DFT results

PBEsol ΔSCF on r²SCAN+rVV10 geometries run on Ge(100)-(2×1), with one H on each dimer atom, N atom (in F2N; bonded to 2 F, and to Ge of the surface) of reacted NF3 (split into F2N (on Ge) and F (on Ge)), coverage 0.78 per nm² (remark: not checked against measurements; other products may be lower; less sure, as electrons probably drifted into a level that the hole pulls down) finished: shift in N 1s core ionisation energy relative to nitrogen attached to 3 F in NF3 gas = -7.72 eV
r²SCAN+rVV10 run on OH-terminated amorphous HfO2 (6.7 OH nm⁻²), surface O atom (bonded to 2 H and Hf; donating 2 H bonds to O; 1.5 Å below the adsorbate-free surface's top heavy atom) beside adsorbed atomic S, at a coverage of 0.84/nm² (remark: one small patch, and a learned potential made the glass; a bond of the surface opens) finished: shortest O–H bond length = 0.98 Å, longest O–H bond length = 1.01 Å, bond length d(O-Hf) = 2.18 Å, shortest donated H···O hydrogen-bond length = 1.67 Å
rev-vdW-DF2 run on Al(dmap)Cl adsorbed on Al-terminated NiAl(100), dmap: 1-dimethylamino-2-propoxide finished: Bader net charge Q_ads = -0.87 e, ΔΦ upon adsorption (1 adsorbate per 1.0 nm²) = -1.67 eV, highest unscaled harmonic adsorbate frequency ω_max = 3049 1/cm
r²SCAN with HSE06 band edges run on zinc blende AlAs (F-43m, no. 216), P interstitial (remark: a lower state may be missing; the guest may have taken a host atom's site; a charge may not be stable; a further charge may be stable) finished: most positive thermodynamically stable charge state = 3 e
r²SCAN+rVV10 run on Si2N2O with an amorphous structure, reaction Si-N + HCl → Si-Cl + H-N of one molecule with one Si-N bond, transition state (‡), representative 1.76 Å Si–N bond, Si with 1 O and 3 N, departing N with 3 Si at 134° and 139° to the bond (remark: a learned potential made the glass) finished: imaginary-mode wavenumber with the rest of the host held rigid = 737 1/cm, distance of the departing nitrogen atom from the attacked silicon atom = 1.91 Å, d(Si–Cl) between the attacked atom and the Cl from the molecule = 2.57 Å, r(Cl_mol···H_transferred) = 1.46 Å, distance between the leaving N and the transferred H = 1.47 Å
ωB97M-V//ωB97X-D3(BJ) run on gas-phase ligand exchange TaH3Cp2 + Al(CH3)3 → TaH2(CH3)Cp2 + AlH(CH3)2 finished: Eckart tunneling correction factor for the highest transition state at 100 °C = 1.1, Eckart tunneling correction factor for the highest transition state at 200 °C = 1, Eckart tunneling correction factor for the highest transition state at 300 °C = 1, Eckart tunneling correction factor for the highest transition state at 400 °C = 1
r²SCAN+rVV10 run on AlN(10-10) with 1 ML NH2 atop surface Al and 1 ML H atop surface N (one per site), band of the bend of NH bonded to Al and Hf (mixed with the rock of NH2 bonded to Al; the lower in wavenumber of 2 such; one mode per cell) at the reacting site after the step N-H* + Hf(NMe2)4 → N-Hf(NMe2)3* + HNMe2, lateral cell size 0.9 nm² (remark: not checked against measurements; noisy force constants; the product may have lower forms) finished: infrared intensity per cell for polarization perpendicular to the surface = 5.2 km/mol
LAK on r²SCAN geometries run on amorphous In-Ga-Zn oxide (In:Ga:Zn = 1:4:1), In atom (bonded to 5 O; 3.27 Å from the defect) at an O vacancy holding one H (charge -1; as H on metal; the missing O was bonded to 3 Ga; nearest metals Ga at 1.6 Å, Ga at 1.7 Å, Ga at 2.1 Å, Ga at 3.4 Å and Ga at 3.5 Å) (remark: such values missed their lab check, which had only other elements; a learned potential made the glass; metals trap two of the electrons, and in HSE06 such forms are almost never as stable as charge +1) finished: C_Q(¹¹⁵In) = -306 MHz
r²SCAN + T-matrix run on MgO (Fm-3m), N on O's site, charge +1, 2 unpaired electrons (remark: not checked against measurements; the defect's scattering is probably a little low; a charged defect's resonance can depend on the cell's size; leaves out scattering by the defect's spin or reorientation) finished: ν_res, lowest resonant scattering frequency of phonons, sharp or broad, from phase shifts = 11 THz
ωB97M-V/SMD//B3LYP-D4 with no outer waters run on [Ba(NO3)(H2O)8]⁺(aq), capped square antiprismatic, singlet, ligand bound by 1 O; ligand, in any protonation state: nitrate finished: energy of the highest occupied molecular orbital = -10.241 eV, LUMO level (possibly a diffuse orbital) = 0.275 eV, implicit solvation energy = -401.2 kJ/mol, dipole moment relative to the centre of mass = 22.01 D
r²SCAN + one-dimensional multiphonon theory with HSE06 coupling run on InGaZnO4 (P2/m, no. 10), Si on the Ga site complexed with a vacant In site, with an ordered cation distribution, In sublattice site surrounded by 6 O at 2.19 Å on average, net spin moment 2 μB when the charge is 0 and 1 μB when it is -1 (remark: one charge is never the lowest (negative U); the same atoms are lower as another defect; from an extrapolated curve; such values missed their lab check badly, and real capture can be far faster) finished: direct NMP electron capture cross section, 300 K, charge state 0 = 8e-22 cm²
r²SCAN+rVV10 run on Mo(110) slab with a p(2×1) array of O adatoms in threefold-coordinated hollows (½ monolayer), C atom (in C12H10Co2O6; bonded to H, C and 2 Co) of reacted dicobalt hexacarbonyl tert-butylacetylene (rearranged), at a coverage of 0.55/nm² (remark: other products may be lower) finished: bond length d(C-H) = 1.08 Å, bond length d(C-C) = 1.43 Å, shortest C–Co bond length = 1.93 Å, longest C–Co bond length = 1.98 Å, vertical distance above the highest heavy atom of the adsorbate-free surface = 3.3 Å
HSE06 run on interstitial H near the interface of SiO2 on the polar faces of GaN, 1.5 Å into the amorphous SiO2 from interface 1, the Ga face, (0001), of GaN against SiO2, bonded to 1 O at charge +1, bonded to 1 Ga at charge -1 (remark: one site in one model; this method missed its lab check) finished: +1/-1 CTL relative to the GaN VBM = 2.54 eV, conduction band minimum of GaN minus the (+1/-1) charge transition level = 0.67 eV, +1/-1 CTL referenced to the VBM of amorphous SiO2 = 3.59 eV, trap level (+1/-1) below EC of a-SiO2 = 3.88 eV
r²SCAN-D4/SMD//B3LYP-D4 with no outer waters run on aqueous conversion of [Fe(C2H8N2)2(H2O)2]²⁺ (octahedral, quintet, ligand bound by 4 amine N) to [Fe(C2H8N2)2(H2O)]²⁺ (trigonal bipyramidal, quintet, ligand bound by 4 amine N), balanced by liquid water; ligand, in any protonation state: ethylenediamine (remark: not checked against measurements) finished: standard ΔG at 25 °C = 11.5 kJ/mol
r²SCAN ΔSCF on HSE06 geometries run on layer of (100)-oriented o-Hf0.5Zr0.5O2 with an amorphous SiO2 underlayer, Si atom (bonded to 4 O at 1.59 to 1.63 Å; 7.3 Å from the defect's centre; 0.6 Å into the amorphous SiO2 from the interface) at interstitial H (charge +1; 2.1 Å into the amorphous SiO2 from the interface) in a stack (remark: atoms' shifts narrowly missed their lab check; one small model of the interface; the alloy is an ordered stand-in; the frozen core made Si's shifts 12% too large in test molecules) finished: Si 2p binding energy shift with respect to the same atom without the defect = 0.07 eV
r2SCAN run on ZrN (Fm-3m, no. 225), compression ∥ [100], all other σij = 0 (remark: past the first instability in r2SCAN) finished: min. phonon freq. (14% compressive strain, small-supercell q-points, excl. Γ acoustic modes, imaginary if < 0) = -6.05 THz, min. phonon freq. (22% compressive strain, small-supercell q-points, excl. Γ acoustic modes, imaginary if < 0) = -27.65 THz
PBE0-D3(BJ) on r²SCAN+rVV10 geometries run on amorphous SrTiO3, reaction Ti-O + H2 → Ti-H + H-O of one molecule with one Ti-O bond, at the bond with the lowest transition state found (remark: barely checked against measurements; a learned potential made the glass; probably about 0.2 eV too low, to judge by coupled cluster on molecules; the search is unsure in glasses with a metal; reducing the cations instead may be far more favourable; the attacked bond doesn't fully break; includes the molecule's move from another atom, where it may react more easily) finished: energy barrier relative to the most stable pre-reaction complex at the bond = 0.43 eV
HSE06 run on alpha-SnO (P4/nmm), interstitial Si (remark: a lower state may be missing; this method missed its lab check) finished: most positive thermodynamically stable charge state = 2 e
LAK on r²SCAN geometries run on amorphous Ga-Zn oxide (Ga:Zn = 5:1), Ga atom (bonded to 4 O; 3.89 Å from the defect) at an O vacancy holding one H (charge -1; as H on metal; the missing O was bonded to 2 Ga and 1 Zn; nearest metals Ga at 1.6 Å, Ga at 1.6 Å, Zn at 2.3 Å, Ga at 2.9 Å and Ga at 3.1 Å) (remark: such values missed their lab check; a learned potential made the glass; metals trap two of the electrons) finished: gallium-71 quadrupolar coupling C_Q = -9.9 MHz
PBEsol ΔSCF on r²SCAN+rVV10 geometries run on bare Pd(111), Mg atom (in C5H5Mg; bonded to 5 C, and to 3 Pd of the surface) of reacted MgCp2 (split into C5H5Mg (on Pd) and C5H5 (on Pd)), coverage 0.95 per nm² (remark: its lab check passed, but had no case like this; its calibration, in a metal, may not carry over; other products may be lower) finished: Mg 2p3/2 binding energy (referenced to the Fermi level, calibrated to one measured line) = 49.24 eV
rev-vdW-DF2 run on atomic O on the N-terminated ε-TaN(10-11) surface, oxygen overlayer of 4.8 atoms/nm² (4 per cell), most loosely bound atom at its most stable binding site, others left adsorbed finished: greatest distance moved by a host atom under the combined influence of the cell's O atoms = 0.20 Å, substrate distortion energy E_dist per cell from all oxygen atoms combined = 0.90 eV
r²SCAN+rVV10 run on clean Al(111) surface, surface Al atom (bonded to 6 Al, and to N of the adsorbate; 0.6 Å above the adsorbate-free surface's top heavy atom; one of 2 alike) beside intact adsorbed ZrCp(NMe2)3, at a coverage of 0.91/nm² (remark: partly dissociated, with a bond stretched by over 18%) finished: shortest Al–Al bond length = 2.81 Å, max. Al-Al bond distance = 2.92 Å, Al(surface)-N(adsorbate) bond distance = 1.97 Å
r2SCAN run on CoAl (Pm-3m, no. 221), Br interstitial, ground-state configuration, Br adjacent to 4 Co and 2 Al (remark: run without spin, though r2SCAN would give the crystal moments; rough, from a coarse k-mesh) finished: defect relaxation volume = 32.1 Å^3
rev-vdW-DF2 run on MoO(OH)Cl2* dissociation to MoO2Cl2* and H* on Mo/Si-terminated t-MoSi2(110) (remark: this method missed its lab check) finished: activation energy (Ea) relative to the adsorbed reactant state = 0.82 eV